Calculations on RuMo3Si8 (space group No. 65) with PBEsol yield an average volume per atom of 14.9 Å^3/atom.
With LAK, we obtain for Cd at the In position (next to 4 P) in In2Ga2P3As (space group No. 160) (1 in 8) a calculated largest energy gap near the Fermi level of 1.090 eV and a calculated energy of the lowest unoccupied state relative to the highest occupied state of 0.000 eV.
With PBEsol, we obtain for Sn2PbGeSi4O16 (space group No. 8) an electron band mass of 0.31 m_0.
Calculations on Ni3Al4(001) (space group No. 12) (9.0 Å film) with vdW-DF-cx yield a vacuum work function of 4.27 eV.
Calculations on CdI2-type platinum(IV) selenide with PBE+D3(BJ) yield a DOS at E_F of 0.255 states/eV per atom and an average electron speed at the Fermi level of 4.039 10⁵ m/s.
With PBEsol, we obtain for Mo at the Ti position (site 1 of 3) in Ti3HfCN3 (space group No. 160) (under +4.5% of biaxial strain in the (0001) plane, 1 in 12) a DOS within ~0.4 eV of E_F of 0.355 states/eV per atom.
With LDA, we obtain for Sn substituting for Zr in Hf3ZrN4 (space group Pm-3m) (1 in 4) (remark: doubtful: it includes the strain energy of another functional's geometry) an energy of substitution of 6.52 eV.
With LDA, we obtain for a neutral S monovacancy (next to 3 W) in TaWS4 (space group No. 187) (24-atom cell, from the pure elements) (remark: doubtful: it includes the strain energy of another functional's geometry) an E_form of 4.15 eV.
With r2SCAN, we obtain for LiSc(100) (space group No. 129) (8.0 Å film) a DOS within ~0.2 eV of E_F of 1.124 states/eV per atom.
Calculations on silver aluminum ditelluride(110) (space group No. 122) (6.6 Å film) with PBEsol yield an E_vac − E_VBM of 5.41 eV.
Calculations on the (11-20) surface of TiP-type HfAs (space group P63/mmc) (3.8 Å film) with r2SCAN (remark: doubtful: it includes the strain energy of another functional's geometry) yield a surface energy σ of 1.07 J/m².
With LDA, we obtain for BaAg2TiS4(010) (space group No. 23) (7.0 Å film) an electron affinity of 4.61 eV.